tetragonal ThRh$_{2}$Sn in No. 139 (no spin) was studied in DFT-r2SCAN, where its density equals 11.59 g/cm³, its cohesive energy equals 5.73 eV/atom and its states at Fermi level equals 0.708 per eV per atom.
Within DFT-r2SCAN, trigonal Mn$_{2}$Co$_{3}$Sb in No. 164 is found to have a net moment of 1.67 μB per atom.
Within r2SCAN+rVV10, RbCoCl3 in P63/mmc is found to have a volume of 24.4 Å³ per atom.
monoclinic Li$_{5}$Ni$_{8}$Al$_{5}$O$_{18}$ in No. 8 was studied in r2SCAN+U, where its largest atomic moment equals 1.67 μB, its magnetisation equals 0.00 T and its lead of parallel spins over the best other order equals -110 meV per magnetic atom.
Within r2SCAN+rVV10, orthorhombic ordered Hg$_{0.5}$Cd$_{0.5}$Se in No. 33 is found to have a net moment of 0.00 μB per atom.
Within DFT-r2SCAN, orthorhombic Ba$_{2}$Ag$_{4}$HgAl$_{5}$ in No. 38 is found to have a density of 6.42 g/cm³, an energy above competing phases of 3 meV/atom, a cohesive energy of 3.14 eV/atom and a states at Fermi level of 0.30 per eV per atom.
Within DFT-HSE06, RbTlF2 in R-3m is found to have a computed least direct gap of 4.89 eV.
Within DFT-r2SCAN, Co9Ga8Ge2 in R-3m is found to have a computed band gap of 0.00 eV.
orthorhombic CuHgSeI in No. 51 was studied in HSE06+D3, where its computed least direct gap equals 1.87 eV, its density equals 7.17 g/cm³ and its energy above competing phases equals 13 meV/atom.
orthorhombic LiRh$_{2}$B$_{2}$ in No. 70 was studied in DFT-r2SCAN, where its volume equals 13.4 Å³ per atom.
Within evGW0, orthorhombic CaAlBO$_{4}$ in No. 62 is found to have a computed band gap of 8.59 eV.
orthorhombic AgMnTe$_{2}$ in No. 33 was studied in DFT-r2SCAN, where its volume equals 30.8 Å³ per atom.
L12 MnNi$_{3}$ (transition: Curie) was studied in PBE linear response, Monte Carlo, where its Curie temperature by linear response equals 882 K. Measurements on it find a Curie temperature of 728 K (ordered L12).
trigonal CaBiBr$_{2}$ in No. 164 was studied in r2SCAN+rVV10, where its energy of formation equals -1.69 eV per atom.
Within r2SCAN+rVV10, monoclinic RaAg$_{2}$CdSb$_{2}$ in No. 11 is found to have a net moment of 0.00 μB per atom.
YTi3N5 in Cm was studied in DFT-r2SCAN, where its energy of formation equals -1.64 eV per atom.